DFT results

Task: estimate the r2SCAN+rVV10 result for ErDyCl₆ (C2).
Answer: m*_DOS,h 3.0 m_0, valence-band effective DOS at room temperature 1.3e+20 cm⁻³ and splitting of the top two valence bands 0.19 eV

Task: estimate the r2SCAN+rVV10 result for UTeI (Pmmn).
Answer: m*_DOS,h 6.6 m_0, valence-band effective DOS at room temperature 4.3e+20 cm⁻³ and splitting between the top valence band and the next same-spin band 0.00 eV